First-principles data

| Compound | Space group | System | Functional | Remark | Result |
|---|---|---|---|---|---|
| the reaction Si2H6* → SiH3SiH2* + H* on Mo(321) precovered with 5.4 Si per nm² | - | 1.11 nm² cell | r²SCAN+rVV10//rev-vdW-DF2 | the same calculation in rev-vdW-DF2 missed its lab check on clean surfaces' barriers; a bond is so stretched that an adsorbate may be little more than its pieces | reverse barrier referenced to the products adsorbed separately 0.94 eV |
| P diffusion along the (11-22)[1-100] symmetric tilt grain boundary in hcp Ru | - | - | DFT-PBEsol | the same calculation in r2SCAN missed its lab check | migration barrier of the P_Ru–V_Ru complex in the [1$\bar{1}$00] direction 2.00 eV; migration barrier of the P_Ru–V_Ru complex in the [11$\bar{2}$$\bar{3}$] direction 1.81 eV; E$_m$ of the P interstitial/interstitialcy along [1$\bar{1}$00] 3.04 eV; E$_m$ of the P interstitial/interstitialcy along [11$\bar{2}$$\bar{3}$] 2.47 eV |
| interstitial O in amorphous In-Ga-Zn oxide (In:Ga:Zn = 4:2:3) | - | charge -1, with O bonded to Zn at 1.98 Å, In at 2.20 Å, In at 2.35 Å, In at 2.51 Å | DFT-r2SCAN | a learned potential made the glass | Bader effective charge of that O -1.04 e |
| zinc substituting for gallium at the 180-degree domain wall on (21$\bar{3}$0) in wurtzite GaN | - | IDB*, kink density 1 per 2.5 cells, wall displacement via kink migration, charge -1, wall coverage one defect per 87 Å² | HSE06 on r²SCAN+rVV10 geometries | not checked against measurements; uncorrected for its images' field, which can attract the wall | binding energy of the defect to the domain wall, positive for attraction 0.050 eV; absolute energy difference between the two domains 0.001 eV |
| orthorhombic NiSi | Pnma, No. 62 | Bi diffusion via vacancies, at a Si lattice site with a paired Si vacancy, cell axes ordered b < a < c | RPBE on r²SCAN geometries | not checked against measurements | binding energy of the solute–vacancy pair (positive values mean binding) 0.67 eV |
| a Si vacancy near the interface of SiO2 on Si0.75Ge0.25(001) strained to Si | - | 5.0 Å into the Si0.75Ge0.25 from interface 1, at a site bonded to 1 Ge + 3 Si | DFT-r2SCAN | one site in one model; a nearby site is lower; a lower state of another sort isn't counted; not converged with the cell's size; the same calculation in HSE06 missed its lab check | Hubbard U of the defect level, U_eff, with q = +1 as the middle charge state 0.40 eV; Hubbard U of the defect level, U_eff, with q = 0 as the middle charge state 0.23 eV; Hubbard U of the defect level, U_eff, with q = -1 as the middle charge state 0.45 eV |
| amorphous C$_{96}$H$_{54}$ (a-C:H, [H] = 36 at.%) | - | reaction C=C + NH3 → C(NH2)-CH of one molecule with one C=C bond, typical C=C site, d = 1.32 Å, attacked C bonded to 3 C, opposite C bonded to 3 C at 116° and 126° to the C=C bond | transition-state theory on r²SCAN+rVV10 | not checked against measurements; the glass is a bond-switching model; may be several orders of magnitude too high; no tunnelling or back reaction | log10 of the rate constant in s⁻¹ from the pre-reaction complex at 25 °C -47.3; log10(r/s⁻¹) for the per-bond rate r at 25 °C and an equilibrium gas pressure of 1 bar -47.4 |
| non-crystalline Al$_2$O$_3$ layer over a non-crystalline SiO$_2$ underlayer | - | O vacancy with added H (charge +3; 0.6 Å into the amorphous Al2O3 from the interface; nearest its centre are H at 0.0 Å, O at 1.0 Å and O at 1.4 Å) in a stack | PBEsol on HSE06 geometries | atoms' shifts narrowly missed their lab check; one small model of the interface; includes a wider rearrangement of the stack; atoms move off their sites; the passivant doesn't stay bonded at the defect | initial-state O 1s core-electron binding energy shift (ΔCEBE) induced by the defect on one atom lying 3.2 Å from its centre, the higher in value of 2 classes at that radius 2.09 eV; Si 2p ΔBE due to the defect (initial state, single atom, r = 3.2 Å from the defect centre) 1.87 eV; O 1s ΔBE due to the defect (initial state, single atom, r = 3.3 Å from the defect centre) 3.50 eV; O 1s ΔBE due to the defect (initial state, single atom, r = 3.4 Å from the defect centre) 2.27 eV |
| amorphous gallium-zinc oxide (1:5 Ga:Zn) | - | O atom (of a hydroxyl; neighbours Zn at 2.01 Å (which has 4 O), Zn at 2.03 Å (4 O), Zn at 2.07 Å (4 O); H at 0.968 Å; 0.97 Å from the defect) at interstitial H (charge +1; as a hydroxyl; nearest metals Zn at 2.3 Å, Zn at 2.5 Å, Zn at 2.5 Å, Zn at 2.6 Å and Zn at 2.7 Å) | HSE06 ΔSCF on r²SCAN geometries | a learned potential made the glass; without the cell's charged background, about 0.2 eV higher per unit of positive charge | O 1s core-level shift (CLS) from the mean O binding energy in the pristine film 1.86 eV |
| amorphous gallium-zinc oxide (1:2 Ga:Zn) | - | Zn atom (neighbours O at 1.92, 1.96 and 2.00 Å; H at 1.65 Å; nearest metal Zn at 2.62 Å; 1.65 Å from the defect) at an O vacancy holding one H (charge +1; as H on metal; the missing O was bonded to 1 Ga and 3 Zn; nearest metals Zn at 1.8 Å, Zn at 1.9 Å, Zn at 2.8 Å, Ga at 3.0 Å and Zn at 3.2 Å) | r²SCAN ΔSCF | not checked against measurements; a learned potential made the glass; includes a lasting rearrangement of the glass; without the cell's charged background, about 0.2 eV higher per unit of positive charge | Zn 2p core-level shift (CLS) from the mean Zn binding energy in the pristine film 0.34 eV |
| cubic GaSb | F$\bar{4}$3m, No. 216 | Te_Sb at the Ga core of the 30° Shockley partial dislocation, Burgers vector 1/6⟨112⟩, line along ⟨110⟩, glide plane (111), core structure: glide set, with its core atoms paired along the line, one defect per 17.3 Å of line | DFT-r2SCAN | - | shortest interatomic distance to Te at the core in charge state +1 2.70 Å; Löwdin charge on Te at the dislocation core in charge state +1 0.25 e; distance of the lowest-energy site from the dislocation core centre, charge state +1 2.5 Å; percentage excess in Voronoi volume, in the pristine core, at its preferred site in charge state +1 1.1 % |
| pristine (10$\bar{1}$0) face of GaN | - | ordered monolayer of the amine C8H19N (R-NH2 → RNH2*, R = octyl), 2.43 × 10¹⁴ molecules/cm², 2 per cell | optB88-vdW on rev-vdW-DF2 geometries | not checked against measurements; protons moved, so the layer isn't quite the equation's product | grafting energy per molecule from the vapour onto the ungrafted surface (favourable when negative) -2.73 eV |
| diamond (C) | - | B-Mg pair (B$_{\mathrm{C}}$–Mg$_{\mathrm{C}}$), C3v-symmetric defect, net charge +1 | HSE06 at r²SCAN's lattice | - | average distance between the defect B atom and 3 neighboring C atoms 1.525 Å |
| bare (111)-oriented rhodium surface | - | ordered monolayer of the thiol C11H24S (R-SH → RS* + ½ H2, R = undecyl), 5.36 × 10¹⁴ molecules/cm², 1 per cell | BEEF-vdW on rev-vdW-DF2 geometries | not checked against measurements | grafting energy per molecule from the vapour onto the ungrafted surface (favourable when negative) -2.22 eV; bare-substrate work function 5.36 eV |
| amorphous indium-gallium oxide (1:1 In:Ga) | - | O atom (bonded to 2 In and 1 Ga; 3.65 Å from the defect) at an O vacancy holding two H (charge +2; as one H on metal and a hydroxyl; the missing O was bonded to 2 In and 1 Ga; nearest metals Ga at 1.8 Å, In at 2.3 Å, In at 2.9 Å, In at 3.7 Å and Ga at 3.7 Å) | HSE06 on r²SCAN geometries | such values missed their lab check; a learned potential made the glass | oxygen-17 quadrupolar coupling C_Q 5.28 MHz |
| w-AlN | - | C-Ga pair (C$_{\mathrm{N}}$–Ga$_{\mathrm{Al}}$), charge -1, atom: Al with 1 C at 1.89 Å and 3 N at 1.91 to 1.92 Å, 1.9 Å from the defect | DFT-r2SCAN | - | ground-state partial charge on aluminum from Bader analysis 2.38 e; shift in the QTAIM atomic charge of Al from its value in the defect-free crystal -0.03 e |
| one substitutional bromine atom on the molybdenum sublattice 4.6 Å beneath the Mo/Si-terminated (110) facet of tetragonal-phase MoSi$_2$ | - | Br moves off-site on relaxation | BEEF-vdW on rescaled rev-vdW-DF2 geometries | the same calculation in rev-vdW-DF2 missed its lab check on pure metals | incorporation energy of Br in place of Mo (Br supplied by gaseous HBr minus ½ H$_2$, displaced atom going to crystalline Mo) 7.74 eV |
| reaction Mo(C6H6)* → Mo(cyclo[CCHCHCHCHCH])* + H* on Si-terminated Mo5Si3(110) | - | - | optB88-vdW//rev-vdW-DF2 | the same calculation in rev-vdW-DF2 missed its lab check | activation energy from the adsorbed reactant 1.73 eV |
| a-Hf$_2$Si$_2$O$_5$N$_2$ | - | one H2O molecule, most stable site in a single supercell, center 2.15 Å from the nearest unperturbed host atom, shortest guest–host distance d(H–O) = 1.29 Å | PBE0-D3(BJ) on r²SCAN+rVV10 geometries | not checked against measurements; a learned potential made the glass; for the intact gas, which may also react with the glass | solution energy (relative to the free gas, negative if bound) -0.83 eV |
| B1-phase Zn$_{0.67}$Mg$_{0.33}$O with Ca occupying 8.33% of cation sites | - | stress-free, Zn$_{28}$Mg$_{16}$Ca$_4$O$_{48}$ SQS supercell, one configuration | DFT-r2SCAN | not checked against measurements | a lattice parameter 4.295 Å |
| monoclinic HfO$_2$(001) after fluorination, with 7.6 F atoms/nm² in bridge sites | - | surface O atom (bonded to H and 2 Hf; 0.1 Å below the adsorbate-free surface's top heavy atom) beside reacted hexafluoroacetylacetone (enol) (split into C5HF6O2 (on Hf) and H (on O)), at a coverage of 0.95/nm² | r²SCAN ΔSCF on r²SCAN+rVV10 geometries | its lab check passed, but had no case like this; one of several forms of this termination; the surface is metastable, as it has a lower form; other products may be lower | binding energy E$_b$ of the oxygen 1s level with respect to the vacuum level of the surface without adsorbates (calibrated to one measured line) 538.38 eV; O 1s relative binding energy (substrate line set to zero) 1.94 eV; initial-state contribution to the substrate-referenced oxygen 1s binding-energy shift 0.82 eV; relaxation contribution to the O 1s chemical shift with respect to the substrate peak 1.12 eV |
| cubic AsGa | - | Se-Si pair (Se$_{\mathrm{As}}$–Si$_{\mathrm{As}}$), ground-state configuration in each charge state | DFT-r2SCAN | - | relaxation volume of the defect with charge 0 2.2 Å³; min. slope of formation energy vs. (001) biaxial tensile strain across orientational variants of the defect, charge 0 -13 meV/%; upper bound over defect orientations of the formation energy change per unit tensile biaxial strain in the (001) plane, defect charge 0 -9 meV/%; lowest slope of formation energy vs. tensile strain among defect orientations, uniaxial stress along [110], charge 0 -7 meV/%; maximum ∂E$_{form}$/∂ε over orientations, uniaxial tension along [110] with lateral relaxation, charge state 0 -4 meV/% |
| gas-phase ion-pair formation e⁻ + Ti(vinyl)(NMe2)3 → Ti(NMe2)3⁺ + C2H3⁻ + e⁻ | - | - | ωB97M-V//ωB97X-D3(BJ) | not checked against measurements | thermodynamic threshold energy at 0 K 8.14 eV |
| single Fe atom adsorbed on a suspended 2H-MoTe$_2$ monolayer | - | - | DFT-HSE06 | a charge is only barely stable | favoured charge state q for E$_F$ in the middle of the gap 1 e; most positive stable charge state 1 e; lower limit of the stable charge-state range -1 e |
| bare Ta(110) | - | surface Ta atom (bonded to 10 Ta, and to Zn of the adsorbate; level with the adsorbate-free surface's top heavy atom; one of 3 alike) beside reacted ZnEt2 (split into C2H5Zn (on Ta) and C2H5 (on Ta)), coverage 0.81 per nm² | RPBE ΔSCF on r²SCAN+rVV10 geometries | its lab check passed, but had no case like this; other products may be lower | Ta 4f7/2 BE (vs. E$_F$, one-point calibration to experiment) 21.86 eV; Ta 4f7/2 relative binding energy (substrate line set to zero) 0.29 eV |
| bare (111)-oriented iridium surface | - | ordered monolayer of the alkyne C12H5F17 (R-C≡CH → RCC* + ½ H2, R = 1H,1H,2H,2H-perfluorodecyl), 3.14 × 10¹⁴ molecules/cm², 2 per cell | BEEF-vdW on rev-vdW-DF2 geometries | not checked against measurements; a thicker slab probably binds a little more strongly | grafting energy per molecule from the vapour onto the ungrafted surface (favourable when negative) -2.14 eV |
| Si$_{0.5}$Ge$_{0.5}$(100) with every dimer's Si capped by OH and its Ge by H, the OH groups on alternate sides of the row | - | band of the C-H stretch of CH3 bonded to N (one mode per cell) at the reacting site after the step O-H* + Hf(NMe2)4 → O-Hf(NMe2)3* + HNMe2, 1.2 nm² surface cell | rev-vdW-DF2 | one random arrangement of the alloy; the product may have lower forms | harmonic frequency ω 2896 1/cm |
| monolayer H-WTe$_2$ on a polar CuInP$_2$S$_6$ monolayer | - | √3×√3 on 1×1 cells, rotated by 30°, the polar layer strained to fit, the polar layer's dipole away from H-WTe2, which lies on its side without the Cu | HSE06-D3(BJ) on r²SCAN+rVV10 geometries | not checked against measurements | electrostatic potential difference (top vacuum minus bottom vacuum) -0.466 V |
| alpha-quartz O$_2$Si | P3$_2$21, No. 154 | vacancy-vacancy pair (Va$_{\mathrm{O}}$–Va$_{\mathrm{O}}$), total magnetic moment 0 μB for q = +2 and 1 μB for q = +1 | DD-r²SCAN | one charge is never the lowest (negative U); an unsure charge correction; such values missed their lab check | E$_{em}$^vert (e⁻ capture, initial q = +2) 3.54 eV; E$_{opt}$ (vertical), electron photoionization to the conduction band from charge +1 7.09 eV; classical (Franck-Condon) emission energy for radiative hole capture at charge +1 3.49 eV; E$_{abs}$ for hole photoemission to the valence band from q = +2 (vertical) 7.04 eV |
| rutile SnO2 | P42/mnm | Zn on Sn's site, charge +1, spin 3/2, about Cs symmetry, nucleus: O with 2 Sn at 2.18 to 2.19 Å and 1 Zn at 2.28 Å, 2.88 Å from the atom with the most spin | r²SCAN on HSE06 geometries | a lower, rearranged state exists | ¹⁷O NQCC -11.4 MHz; spin density integrated over the atom's Voronoi cell 0.815 electrons |
| the aqueous cleavage of the Si-C bond of Si(OH)3-CH3 (a cluster model of a low-k organosilicate) by acid hydrolysis with H3O⁺ | - | no further explicit waters, etchant at 1 mol/L, direct path with no adduct | ωB97M-V/SMD//B3LYP-D4 | this method missed its lab check; a structure keeps a stray imaginary mode; with so few waters the barrier may be far off | ΔG‡(25 °C, largest rise from reactants or any earlier minimum) 128.9 kJ/mol; log10 k (Eyring, per bond, k in s⁻¹, 25 °C, 1 M etchant) -9.8; log10 k$_{Eyring}$ (second order, per bond, k in L mol⁻¹ s⁻¹, dilute limit, 25 °C) -8.8 |
| fragmentation of adsorbed CHOH into CH and OH adspecies on Al-terminated Ni$_2$Al$_3$(10$\bar{1}$1) | - | - | RPBE//rev-vdW-DF2 | - | activation energy from the adsorbed reactant 0.30 eV |